Computed values

Formula & Case & Method & Remark & log10 of the rate constant of the reverse reaction in s⁻¹ at 250 °C \\
\hline
pristine Cu(111) & reaction Mo(PhEt)2 → Mo(PhEt)* + PhEt* (Mo(PhEt)2 = bis(ethylbenzene)molybdenum), 1.48 nm² periodic slab, gas held at 10 Pa & transition-state theory on rev-vdW-DF2//r2SCAN+rVV10 & this method missed its lab check on sticking probabilities; a structure isn't fully relaxed; the path was followed in a higher electronic state; the saddle covers only part of the step & -0.4 \\